Simulation summary

Within HSE06 ΔSCF on r²SCAN+rVV10 geometries, a C atom (bonded to 3 H and C; one of 2 alike) of intact adsorbed acetylacetone (enol) on dried amorphous SiO2, with strained, exposed Si and 1.4 free OH per nm² (coverage 0.69 per nm²) (remark: its lab check passed, but had no case like this; one small patch, and a learned potential made the glass; the surface is metastable, as it has a lower form; at best metastable, as a reacted form is lower) is found to have a C 1s binding energy (referenced to the vacuum level of the adsorbate-free surface, calibrated to one measured line) of 291.37 eV.